At the HSE12s level, the (001) surface of Ca2NH (Fd-3m) (12.5 Å film) shows an ionization potential of 3.49 eV. According to r2SCAN+rVV10, a neutral Se-on-Pb antisite in a sheet of PbSnSe2 (36-atom cell) (remark: doubtful) has an ionization potential of 5.95 eV.